Computed values

clean W(110) surface after addition of 4.7 Cl/nm², recoil ejection of Cl from the surface, kick along the outward normal to the Cl atom, which has 3 Cl-W bonds to the surface and is outermost, 0.85 nm² cell at 0 K by PBEsol on r2SCAN geometries (remark: the same calculation in r2SCAN missed its lab check on differences between elements' cohesive energies) -> energy required to fully detach neutral Cl without re-optimisation of any atomic positions 4.59 eV
beta-Ga2O3 in C2/m, W on Ga's site, octahedral Ga site, charge +3, no free-carrier scattering, 1e20 defects/cm³ by HSE06 (partly with r2SCAN force constants) + T-matrix and Boltzmann transport (remark: the same calculation in r2SCAN missed its lab check on dopants that give free carriers; the change in the bonds probably reaches beyond the atoms calculated) -> avg. phonon-defect scattering rate (ΔM only, f = 1.5 THz) 1.7 ns⁻¹, avg. phonon-defect scattering rate (ΔM only, f = 2 THz) 9.9 ns⁻¹, avg. phonon-defect scattering rate (ΔM only, f = 3 THz) 89 ns⁻¹, avg. phonon-defect scattering rate (ΔM only, f = 4 THz) 55 ns⁻¹, avg. phonon-defect scattering rate (ΔM only, f = 6 THz) 27 ns⁻¹
non-crystalline SiO2 with 4.1 surface OH per nm², reaction O-H* + Si(nPr)Cl3 → O-SiCl3* + C3H8 (first ligand exchange), 1.45 nm² cell by r2SCAN+rVV10 (remark: not checked against measurements; one patch of a glass that a learned potential made) -> adsorption energy before reaction, E(adsorbed) − E(separated) -0.79 eV, reaction energy from separated reactants to separated products -1.43 eV, E(adsorbed products) − E(separated reactants), before desorption -1.73 eV, desorption energy of the gaseous product 0.31 eV
polar orthorhombic (Pca21) HfO2 with La on 6.25% of the cation sites, compensating vacancies on 1.56% of the O sites and uncompensated vacancies on 3.12% of the O sites, stress-free, one quasi-random Hf30La2O61 cell by r2SCAN+rVV10 -> calculated density 10.223 g/cc, effective infrared-active mode frequency 300 cm-1